DFT results

Task: estimate the r²SCAN+rVV10 result for the band of the antisymmetric Hf-F stretch of F bonded to three Hf (mixed with the Hf-F stretch of F bonded to two Hf; 3 modes per cell) on fluorinated monoclinic HfO2(-111), with 18.3 F per nm² (1.3 nm² surface cell) (remark: not checked against measurements).
Answer: absolute IR intensity A per cell (E-field perpendicular to the surface) 4.6 km/mol

Q: What does r²SCAN+rVV10 give for a C atom (in C2H4O; bonded to H, O and C, and to C of the surface) of reacted MeCHO (turned into C3H7O (with CH3 from the slab, on Si)) on amorphous SiO2 with 4.1 Si-CH3 per nm² (coverage 0.69 per nm²) (remark: one small patch, and a learned potential made the glass; other products may be lower)?
A: The r(C-H) is 1.09 Å, the r(C-O) is 1.45 Å, the C-C bond distance is 1.51 Å, the d(C_ads–C_surf) is 1.52 Å and the height above the topmost non-hydrogen atom of the adsorbate-free surface is -1.0 Å.

Task: estimate the CCSD(T)//ωB97X-D3(BJ) result for the gas-phase dissociative ionization e⁻ + CHF=CF → C2F2 + H⁺ + 2 e⁻ (parent molecule: 1,2-difluorovinyl radical) (remark: not checked against measurements).
Answer: minimum energy thermochemically required for the reaction at 0 K 16.29 eV

Q: What does scalar-relativistic r²SCAN give for an isolated pair of neutral As and I atoms (lowest electronic state found, classical scattering by the repulsive part of the potential, As striking I at rest, by laboratory energy) (remark: not checked against measurements)?
A: The elastic stopping cross section at 159 eV is 374 eV Å², the elastic stopping cross section at 477 eV is 696 eV Å², the elastic stopping cross section at 1590 eV is 1290 eV Å² and the elastic stopping cross section at 4771 eV is 2010 eV Å².

Task: estimate the rev-vdW-DF2//r²SCAN+rVV10 result for the reaction benzotriazole → C6H5N3* (with its ring open) on clean molybdenum (110) surface (surface cell area 1.12 nm²) (remark: r2SCAN+rVV10 missed its lab check on barriers).
Answer: transition-state energy relative to the adsorbed state 0.12 eV and TS energy relative to separated reactants -3.59 eV

Q: What does CCSD(T)//ωB97X-D3(BJ) give for the gas-phase dissociative ionization e⁻ + CrI2 → CrI⁺ + I + 2 e⁻ (remark: not checked against measurements; includes a large, rough spin-orbit shift)?
A: The minimum energy thermochemically required for the reaction at 0 K is 10.41 eV.

Q: What does rev-vdW-DF2 give for the elementary step Al(CH3)* → Al* + CH3* on the (0001) surface of cobalt?
A: The Al-C bond length in the transition state (breaking bond) is 2.34 Å, the magnitude of the imaginary vibrational wavenumber at the saddle point, slab kept rigid is 108 1/cm, the net Bader charge of the adsorbate at the transition state is 0.59 e and the zero-point energy correction to the forward activation energy is -0.05 eV.

Task: estimate the PBEsol result for C solute at the Σ5(310)[001] STGB in fcc Ir (one solute per 0.94 nm² of boundary area) (remark: the same calculation in r2SCAN missed its lab check).
Answer: solute binding energy at the most stable site relative to an interstitial site in bulk Ir, negative if bound -1.85 eV

Task: estimate the rev-vdW-DF2 result for Cl–H bond scission of HCl* to Cl* + H* over the Si termination of Mo5Si3(110) (remark: this method missed its lab check).
Answer: activation energy (Ea) relative to the adsorbed reactant state 0.08 eV and apparent activation energy relative to the gas-phase reactant -0.16 eV

Q: What does r2SCAN give for the Σ19 (331) twin boundary in B20 CoSi (remark: not checked against measurements; r2SCAN probably overstates its magnetism; the boundary was relaxed in a higher electronic state)?
A: The grain boundary energy per unit area is 1.601 J/m² and the grain boundary expansion (excess volume per unit area) is 0.33 Å.

Q: What does HSE06 give for Bi on Zn's site in Zn2SnO4 (P4122) (on the 4c site with 4 O neighbours at a mean 1.99 Å) (remark: a further charge may be stable)?
A: The lower limit of the stable charge states is 0.00 e.

Task: estimate the PBEsol result for W-doped monoclinic Hf0.5Zr0.5O2 (P21/c) with 12.5% of cation sites doped and charge-compensating cation vacancies on 6.25% of cation sites (stress-free, Zr14Hf12W4O64 SQS supercell, one configuration) (remark: not checked against measurements; the polar phase is strongly distorted).
Answer: ΔE relative to the polar Pca2_1 phase -71.0 meV per formula unit

Task: estimate the ωB97M-V/SMD//B3LYP-D4 result for the INT2 structure on the aqueous-phase pathway for Si–Ge scission of SiH2(OH)-GeH3 (a molecular model of SiGe) by the HF2⁻ anion (3 further explicit waters, etchant at 1 mol/L, associative path; at this point: with the bond broken and a new group on the center).
Answer: partial charge on the central Si from IAO population analysis 1.44 e, IAO-derived partial atomic charge on the Ge being displaced -0.38 e and WBI(Si–F, new bond) 0.60

Task: estimate the ωB97M-V//PBE0-D3(BJ) result for the gas-phase reaction PCl2(OSiMe3) → PCl2 + OSiMe3 (remark: not checked against measurements).
Answer: enthalpy of bond dissociation at 298 K 432.7 kJ/mol, Gibbs free energy change of the reaction at 298 K and 1 bar 377 kJ/mol, Gibbs free energy change of the reaction at 500 K and 1 bar 337 kJ/mol and Gibbs free energy change of the reaction at 700 K and 1 bar 298 kJ/mol

Task: estimate the PBEsol ΔSCF on r²SCAN+rVV10 geometries result for an As atom (in AsH; bonded to H, and to 2 Ni and 2 Al of the surface) of reacted AsH3 (split into AsH (on Al and Ni) and 2 × H (on Ni)) on pristine NiAl(110) (1.08 nm⁻² coverage) (remark: not checked against measurements; other products may be lower).
Answer: As 3d5/2 chemical shift from arsenic bonded to 3 H in the free AsH3 molecule, vacuum-referenced by adding the adsorbate-free surface's work function -3.02 eV

Task: estimate the r2SCAN result for a Ga atom (bonded to 4 O; 3.97 Å from the defect) at interstitial H (charge +1; as a hydroxyl; nearest metals Ga at 2.5 Å, Ga at 2.5 Å, Ga at 2.7 Å, Ga at 2.7 Å and Ga at 2.8 Å) in amorphous InGaZnO_x (In/Ga/Zn molar ratio 1/4/1) (remark: not checked against measurements; a learned potential made the glass; without the cell's charged background, about 0.2 eV higher per unit of positive charge; with the core hole its sign may differ).
Answer: initial-state chemical shift of the Ga 1s binding energy from its mean in the defect-free film -0.04 eV and change in the atom's initial-state Ga 1s binding energy on introducing the defect 0.10 eV

Q: What does RPBE//rev-vdW-DF2 give for the reaction CH3NH* → CH3N* + H* on N/Ti-terminated TiN(100)?
A: The activation energy (Ea) relative to the adsorbed reactant state is 1.43 eV.

Task: estimate the r²SCAN-D4//ωB97X-D3(BJ) result for the gas-phase dissociative ionization e⁻ + InCl(OEt) → In(OEt)⁺ + Cl + 2 e⁻ (remark: not checked against measurements).
Answer: minimum energy thermochemically required for the reaction at 0 K 10.40 eV

Q: What does r2SCAN give for the complex formed by Li on the Ga site and Li in an interstitial position (Li_Ga–Li_i) in wurtzite GaN (P6_3mc) (charge -1, Cs symmetry, local vibrational mode: the 7th highest of 9 found about its light atoms, mostly of atoms other than the defect's Li and Li, in a phonon gap) (remark: its lab check passed, but had no case like this; further local modes may be missing)?
A: The harmonic vibrational wavenumber is 454 1/cm, the harmonic wavenumber (⁶Li in place of ⁷Li at both of the defect's Li) is 456 cm-1 and the harmonic vibrational frequency with one ¹⁴N atom 1.90 Å from the defect's Li replaced by ¹⁵N is 446 1/cm.

Q: What does r²SCAN+rVV10 give for the reaction Si2Cl6 → Si2Cl3* + Cl* + Cl* + Cl* (in which further bonds part too) on clean tungsten (110) surface (surface cell area 1.13 nm²)?
A: The Bader partial charge on the reacting Si atom in the transition-state structure is 2.15 e and the Bader partial charge on the reacting Cl atom in the transition-state structure is -0.79 e.

Q: What does PBE0-D3(BJ)//ωB97X-D3(BJ) give for the vapor-phase elimination of atomic I from CHBrI to give CHBr (remark: not checked against measurements; a ground state's spin is unsure)?
A: The ΔE_diss(0 K) is 2.69 eV.

Task: estimate the DD-PBE0 on HSE06 geometries result for a Ga-site vacancy (V_Ga) in InGaZnO4 (P2/m) (Ga and Zn ordered in rows, charge -2, spin 1/2, about Cs symmetry, nucleus: O with 3 In at 2.09 to 2.10 Å, 3.22 Å from the atom with the most spin) (remark: this charge is never the stable one; a lower, rearranged state exists; the state is in doubt).
Answer: isotropic hyperfine parameter a for ¹⁷O -4.93 MHz, ¹⁷O anisotropic hfi parameter (A∥ − a)/2 -3.44 MHz, ¹⁷O CQ 3.43 MHz and Voronoi spin population of the atom 0.018 electrons

Task: estimate the ωB97M-V//ωB97X-D3(BJ) result for the gas-phase ligand exchange SnCl4 + Al(CH3)3 → Sn(CH3)Cl3 + Al(CH3)2Cl.
Answer: transmission coefficient κ (Eckart tunneling, highest TS, 100 °C) 1, transmission coefficient κ (Eckart tunneling, highest TS, 200 °C) 1, transmission coefficient κ (Eckart tunneling, highest TS, 300 °C) 1 and transmission coefficient κ (Eckart tunneling, highest TS, 400 °C) 1

Task: estimate the r²SCAN with HSE06 band edges result for Pd on Zr's site in ZrO2 (P42/nmc) (remark: less sure for a partly filled d or f shell; the host's gap may be too narrow).
Answer: charge-state transition level (2-/3-) referenced to the VBM 3.90 eV, charge-state transition level (2-/3-) under the CBM 1.81 eV, charge-state transition level (3-/4-) referenced to the VBM 4.25 eV and charge-state transition level (3-/4-) under the CBM 1.46 eV